Simulation summary

Al_Zn in ordered ZnTe0.5S0.5 (space group I-42d) was studied in r²SCAN, against HSE06's band edges, where its depth of the donor charge transition level from the CBM equals 0.05 eV, its acceptor ionisation energy (E_A − E_V) equals 2.46 eV and its trap depth of the deepest defect level, relative to the nearest band edge equals 0.05 eV.
wolframite indium niobate was studied in G0W0 with spin-orbit coupling, where its theoretical electronic band gap equals 5.1 eV.